Simulation summary

Formula	Space group	System	Functional	Remark	Result
monoclinic Co3 Fe1 Ni2 (100) surface	C2/m	t_film = 10.4 Å	r2SCAN	doubtful: it includes the strain energy of another functional's geometry	surface formation energy 2.51 J/m²
monoclinic Mo3 Nb2 W2 (100) surface	C2/m	t_film = 5.0 Å	HSE03+SOC	-	calculated energy band gap 0.00 eV
hexagonal Cu1 Ni1 Sb2 Sr2	P-6m2	-	vdW-DF2	doubtful	DOS within ~0.4 eV of EF 0.443 states/eV per atom
HfNbSn	I4/mmm	(001) surface, 15.2 Å film	r2SCAN	-	mean NN distance 2.874 angstrom; distance between the top and bottom atomic planes of the slab 12.16 angstrom; shortest interatomic contact 2.866 angstrom